{"formula": "AlCTi2", "sg": "P63/mmc, No. 194", "case": "helium interstitial migration", "xc": "DFT-r2SCAN", "remark": "not checked against measurements", "migration barrier for diffusion within the (001) plane (without zero-point energy) [eV]": 0.45, "migration barrier for diffusion within the (001) plane (with zero-point energy) [eV]": 0.45}
{"formula": "Ni2Si", "sg": "Pnma", "case": "S migration by the interstitial mechanism", "xc": "r²SCAN+rVV10 on rescaled r²SCAN geometries", "remark": "not checked against measurements; the small cell strains the interstitial, raising its energy; the small cell strains the saddle, raising its energy; an unconverged hop may be higher", "migration barrier for diffusion within the (001) plane (without zero-point energy) [eV]": 0.50, "migration barrier for diffusion within the (001) plane (with zero-point energy from r2SCAN) [eV]": 0.49}